First-principles data

[HSEsol] ZrRhAuZn (space group I-4m2, No. 119): mean Fermi speed = 3.045 10⁵ m/s
[LDA (VWN)] Au3Al (space group P4/mmm, No. 123) (remark: doubtful): mean Fermi speed = 10.40 10⁵ m/s
[r²SCAN+SOC] MgYAuGa (space group F-43m, No. 216), [110] axis strained by +2%, remaining dimensions unchanged: mean Fermi speed = 8.566 10⁵ m/s, energy difference ΔE with respect to the unstrained lattice = 3.034 meV atom⁻¹, longitudinal stress in uniaxial tension (+) or compression (−) = 2.335 GPa
[M11-L] CaNiLiGa (space group R3m, No. 160) (remark: doubtful): mean Fermi speed = 3.864 10⁵ m/s
[MGGAC] L12 Ni3Pd (remark: doubtful): mean Fermi speed = 2.584 10⁵ m/s
[PBEsol] RhAuSn2 (space group P-3m1, No. 164) (remark: doubtful): mean Fermi speed = 8.300 10⁵ m/s
[r2SCAN] Ni2AuIn (space group P4/mmm, No. 123), at the lattice parameters of Pd2AuIn (remark: doubtful): mean Fermi speed = 2.690 10⁵ m/s
[WC] YAl2 (space group P6/mmm, No. 191): mean Fermi speed = 6.169 10⁵ m/s